rhombohedral Bi₂Ag₃K₂Cs (space group R3̄m, #166) by r2SCAN+rVV10 → electron density-of-states effective mass 0.28 m_0, effective conduction band density of states (300 K) 3.8e+18 cm^-3, ΔE to next CB 0.85 eV, effective hole mass 0.58 m_0, hole DOS effective mass 4.2 m_0, effective valence band density of states (300 K) 2.2e+20 cm^-3